First-principles data

Cs3Nb(O2)4 in I-42m / r²SCAN, static, by perturbation theory / powder average of the second-order non-linear coefficient d at zero frequency 1.00 pm/V / maximum co-polarised NLO coefficient d in the static limit 1.37 pm/V
Ca2La2O(BO3)2F2 in P-62m / r²SCAN, static, by perturbation theory / powder average of the second-order non-linear coefficient d at zero frequency 2.23 pm/V / maximum co-polarised NLO coefficient d in the static limit 3.23 pm/V
CsRb2(BH4)3 in Imm2 / r²SCAN, static, by perturbation theory / powder average of the second-order non-linear coefficient d at zero frequency 0.72 pm/V / maximum co-polarised NLO coefficient d in the static limit 0.99 pm/V
KVO3 in Amm2 / r²SCAN, static, by perturbation theory / powder average of the second-order non-linear coefficient d at zero frequency 9.32 pm/V / maximum co-polarised NLO coefficient d in the static limit 16.56 pm/V
lithium beryllium silicate (Li2BeSiO4) in Pc / r²SCAN, static, by perturbation theory / powder average of the second-order non-linear coefficient d at zero frequency 0.23 pm/V / maximum co-polarised NLO coefficient d in the static limit 0.54 pm/V
Be3CdTe4 in I-42m / r²SCAN, static, by perturbation theory / powder average of the second-order non-linear coefficient d at zero frequency 16.11 pm/V / maximum co-polarised NLO coefficient d in the static limit 22.01 pm/V
La3Ga5SiO14 in P3 / r²SCAN, static, by perturbation theory / powder average of the second-order non-linear coefficient d at zero frequency 1.55 pm/V / maximum co-polarised NLO coefficient d in the static limit 2.22 pm/V
AlMgSbTe in R3m / r²SCAN, static, by perturbation theory / powder average of the second-order non-linear coefficient d at zero frequency 28.69 pm/V / maximum co-polarised NLO coefficient d in the static limit 45.61 pm/V
Sn2Cs2O3 in R3m / r²SCAN, static, by perturbation theory / powder average of the second-order non-linear coefficient d at zero frequency 6.95 pm/V / maximum co-polarised NLO coefficient d in the static limit 8.96 pm/V
RbSr(CO3)F in P-6m2 / r²SCAN, static, by perturbation theory / powder average of the second-order non-linear coefficient d at zero frequency 1.38 pm/V / maximum co-polarised NLO coefficient d in the static limit 2.00 pm/V
lithium calcium germanate (Li2CaGeO4) in I-42m / r²SCAN, static, by perturbation theory / powder average of the second-order non-linear coefficient d at zero frequency 0.65 pm/V / maximum co-polarised NLO coefficient d in the static limit 0.89 pm/V
Sn3Zn7Li4P10 in C2 / r²SCAN, static, by perturbation theory / powder average of the second-order non-linear coefficient d at zero frequency 75.15 pm/V / maximum co-polarised NLO coefficient d in the static limit 104.90 pm/V
Tl3SbS4 in I-43m / r²SCAN, static, by perturbation theory / powder average of the second-order non-linear coefficient d at zero frequency 25.61 pm/V / maximum co-polarised NLO coefficient d in the static limit 34.99 pm/V
cesium tetrafluoroarsenate(III) (CsAsF4) in P2_1 / r²SCAN, static, by perturbation theory / powder average of the second-order non-linear coefficient d at zero frequency 1.04 pm/V / maximum co-polarised NLO coefficient d in the static limit 1.76 pm/V
Al4SiS4 in I-4 / r²SCAN, static, by perturbation theory / powder average of the second-order non-linear coefficient d at zero frequency 11.70 pm/V / maximum co-polarised NLO coefficient d in the static limit 15.99 pm/V
TiBaLi2Te4 in I-42m / r²SCAN, static, by perturbation theory / powder average of the second-order non-linear coefficient d at zero frequency 67.42 pm/V / maximum co-polarised NLO coefficient d in the static limit 92.11 pm/V
ordered Zr1.5Ti0.5GeO6 in C2 / r²SCAN, static, by perturbation theory / powder average of the second-order non-linear coefficient d at zero frequency 2.48 pm/V / maximum co-polarised NLO coefficient d in the static limit 3.58 pm/V
CdRuSrH6 in F-43m / r²SCAN, static, by perturbation theory / powder average of the second-order non-linear coefficient d at zero frequency 14.24 pm/V / maximum co-polarised NLO coefficient d in the static limit 19.46 pm/V
VNbK2O6 in R3m / r²SCAN, static, by perturbation theory / powder average of the second-order non-linear coefficient d at zero frequency 21.18 pm/V / maximum co-polarised NLO coefficient d in the static limit 27.23 pm/V
LiNbO3-type magnesium metatitanate / r²SCAN, static, by perturbation theory / powder average of the second-order non-linear coefficient d at zero frequency 11.53 pm/V / maximum co-polarised NLO coefficient d in the static limit 22.41 pm/V
barium magnesium fluoride (BaMgF4) in Cmc2_1 / r²SCAN, static, by perturbation theory / powder average of the second-order non-linear coefficient d at zero frequency 0.04 pm/V / maximum co-polarised NLO coefficient d in the static limit 0.08 pm/V
TiSrLi2O4 in I-42m / r²SCAN, static, by perturbation theory / powder average of the second-order non-linear coefficient d at zero frequency 3.59 pm/V / maximum co-polarised NLO coefficient d in the static limit 4.90 pm/V
Nb2AgLiO6 in R3 / r²SCAN, static, by perturbation theory / powder average of the second-order non-linear coefficient d at zero frequency 12.87 pm/V / maximum co-polarised NLO coefficient d in the static limit 22.97 pm/V
RbNH2SO3 in Cm / r²SCAN, static, by perturbation theory / powder average of the second-order non-linear coefficient d at zero frequency 0.70 pm/V / maximum co-polarised NLO coefficient d in the static limit 1.17 pm/V